DFT results

- WPd12Sn3 (P4/mmm, No. 123), Pt replacing Pd (site 3 of 5), with 4.17% platinum: BEEF-vdW density of states N(E) averaged over approximately EF ± 0.4 eV 0.520 states/eV per atom
- NbV5Ni2 (P-4m2, No. 115): SevenNet-0 (machine-learned potential) K0 177 GPa